First-principles data

According to DFT (LDA), W2RuPt (#123) has a lowest ω_opt(Γ) (< 0 if imaginary) of 122.7 1/cm.
According to DFT-PBEsol, GaAl2BP4 (#156) has a lowest ω_opt(Γ) (< 0 if imaginary) of 72.12 1/cm.
According to DFT-PBEsol, PdSe2F (#20) (uniaxially strained by +1% along [100]) has a lowest ω_opt(Γ) (< 0 if imaginary) of 56.23 1/cm.
At the DFT-r2SCAN level, KBaHgSb (#216) shows a lowest ω_opt(Γ) (< 0 if imaginary) of 44.60 1/cm, a directionally averaged lattice thermal conductivity κ_L at 300 K of 0.521 W/mK and a lattice thermal conductivity (κ_xx + κ_yy + κ_zz)/3 at 300 K with one isotope per element of 0.522 W/mK.
According to MACE-MPA-0 (machine-learned potential), Cu2CdGeSeTe3 (#8) (+0.75% equibiaxial strain in (001)) has a lowest ω_opt(Γ) (< 0 if imaginary) of 45.75 1/cm.
At the DFT-PBEsol level, AlB2-type HfB2 (#191) (+2% [1-100] uniaxial strain, lateral dimensions fixed) shows a lowest ω_opt(Γ) (< 0 if imaginary) of 432.4 1/cm.
According to DFT-PBEsol, YHfPt4Ge2 (#187) has a lowest ω_opt(Γ) (< 0 if imaginary) of 61.66 1/cm, a 300 K lattice-scattering resistivity in the basal plane of 10.36 μΩ-cm, a phonon-limited resistivity along the c axis at 300 K of 152.8 μΩ-cm, a total EPC strength λ of 0.191 and a mean free path of electrons at 300 K of 16.98 nm.
According to PET-MAD-S 1.6 (machine-learned potential), Cs2KCl3 (P-3m1) has a lowest ω_opt(Γ) (< 0 if imaginary) of 44.72 1/cm.